First-principles data

DFT-PBE gives CaKPS4 [P2_1] a density of 2.16 g/cm³, an energy above competing phases of -46 meV/atom and a cohesive energy of 3.79 eV/atom.
DFT-PBE predicts that NaCr3O6 [C2/c] has a density of 3.83 g/cm³, an energy above competing phases of 59 meV/atom and a cohesive energy of 5.12 eV/atom.
DFT-r2SCAN predicts that UTaN2 [P63/mmc] has a density of 15.00 g/cm³, an energy above competing phases of 65 meV/atom, a cohesive energy of 7.17 eV/atom and a states at Fermi level of 0.27 per eV per atom.
DFT-PBE gives V2Y3N6 [I4/mmm] a density of 5.53 g/cm³, an energy above competing phases of 15 meV/atom, a cohesive energy of 6.34 eV/atom and a states at Fermi level of 0.23 per eV per atom.
DFT-r2SCAN gives LiNpO4 [C2/m] (no spin) a density of 6.98 g/cm³ and a cohesive energy of 5.45 eV/atom.
DFT-PBE gives Sc2Pt2In [P4/mbm] a density of 10.18 g/cm³, an energy above competing phases of -11 meV/atom, a cohesive energy of 5.37 eV/atom and a states at Fermi level of 0.58 per eV per atom.
r2SCAN+rVV10 predicts that PbTlBrCl2 [Cmcm] has a density of 6.01 g/cm³, an energy above competing phases of 41 meV/atom and a cohesive energy of 3.14 eV/atom.
DFT-r2SCAN predicts that GaLi3H6 [R-3] has a density of 1.83 g/cm³, an energy above competing phases of 77 meV/atom and a cohesive energy of 2.37 eV/atom.
r2SCAN+rVV10 gives BaSiS3 [P212121] a density of 3.41 g/cm³, an energy above competing phases of 16 meV/atom and a cohesive energy of 4.82 eV/atom.
DFT-r2SCAN predicts that NbNa3S4 [P-43m] has a density of 1.47 g/cm³, an energy above competing phases of 72 meV/atom and a cohesive energy of 3.94 eV/atom.
DFT-r2SCAN predicts that Pt2KGe2 [I4/mmm] has a density of 8.46 g/cm³, a cohesive energy of 4.47 eV/atom and a states at Fermi level of 0.59 per eV per atom.
DFT-r2SCAN predicts that SnNbTi [P6_3/mmc] has a density of 7.81 g/cm³, a cohesive energy of 5.11 eV/atom and a states at Fermi level of 0.85 per eV per atom.
r2SCAN+D4 predicts that PBr3Cl14 [R3] has a density of 2.50 g/cm³.
DFT-r2SCAN gives BiPbTi4 [I4mm] a density of 8.22 g/cm³, a cohesive energy of 4.14 eV/atom and a states at Fermi level of 0.68 per eV per atom.
DFT-r2SCAN predicts that BeB2N2 [P3m1] has a density of 3.01 g/cm³ and a cohesive energy of 5.81 eV/atom.
r2SCAN+rVV10 gives SbCH3Cl2 [P2_1/m] a density of 2.83 g/cm³, an energy above competing phases of 63 meV/atom and a cohesive energy of 3.37 eV/atom.
r2SCAN+rVV10 predicts that CO2Br2 [C2/m] has a density of 2.76 g/cm³ and a cohesive energy of 4.03 eV/atom.
r2SCAN+rVV10 gives CuAgSe [P2_12_12_1] a density of 7.45 g/cm³, an energy above competing phases of 35 meV/atom and a cohesive energy of 3.44 eV/atom. As measured, CuAgSe (eucairite) has a density of 7.7 g/cm³.
DFT-PBE gives Pd3Na [Pm-3m] a density of 8.78 g/cm³, a cohesive energy of 3.06 eV/atom and a states at Fermi level of 1.25 per eV per atom.
r2SCAN+rVV10 gives ScLu2RbO5 [R3m] a density of 7.41 g/cm³, an energy above competing phases of 142 meV/atom and a cohesive energy of 6.54 eV/atom.
r2SCAN+rVV10 gives PdBa3S5 [P6_3/mcm] a density of 5.11 g/cm³, an energy above competing phases of 147 meV/atom, a cohesive energy of 4.56 eV/atom and a states at Fermi level of 0.25 per eV per atom.
DFT-r2SCAN predicts that FeSr2SbO6 [I4/m] has a density of 5.99 g/cm³ and a cohesive energy of 5.17 eV/atom.
DFT-PBE gives Ni2NbB2C [I4/mmm] a density of 6.87 g/cm³, an energy above competing phases of 305 meV/atom, a cohesive energy of 6.30 eV/atom and a states at Fermi level of 0.98 per eV per atom.
r2SCAN+rVV10 gives La2K3Sb3 [Cmcm] a density of 3.74 g/cm³, an energy above competing phases of 223 meV/atom and a cohesive energy of 3.26 eV/atom.
r2SCAN+U predicts that K4AlCr2F12 [P42/mmc] has a density of 3.23 g/cm³, an energy above competing phases of 57 meV/atom and a states at Fermi level of 0.05 per eV per atom.
r2SCAN+rVV10 gives TlFr4IBr4 [P4mm] a density of 6.39 g/cm³ and an energy above competing phases of 9 meV/atom.
DFT-r2SCAN gives VCs3Te4 [I-43m] a density of 4.16 g/cm³ and a cohesive energy of 2.92 eV/atom.
DFT-r2SCAN gives KBrO3 [R3m] a density of 2.94 g/cm³, an energy above competing phases of 259 meV/atom and a cohesive energy of 2.69 eV/atom. Experimentally, KBrO3 (R3m) has a density of 3270 kg/m³, or 3.27 g/cm³ (291 K).
r2SCAN+rVV10 gives In7NbS2 [P-6m2] a density of 6.72 g/cm³, a cohesive energy of 3.56 eV/atom and a states at Fermi level of 0.32 per eV per atom.
DFT-r2SCAN predicts that IrNiCa [P4_122] has a density of 9.85 g/cm³, a cohesive energy of 5.04 eV/atom and a states at Fermi level of 0.47 per eV per atom.
DFT-PBE gives Fe2CoS4 [Fd-3m] a density of 4.84 g/cm³, an energy above competing phases of 105 meV/atom, a cohesive energy of 4.28 eV/atom and a states at Fermi level of 0.68 per eV per atom.
DFT-PBE gives Cs2PdI6 [I4/mmm] a density of 4.73 g/cm³, an energy above competing phases of 17 meV/atom and a cohesive energy of 2.24 eV/atom.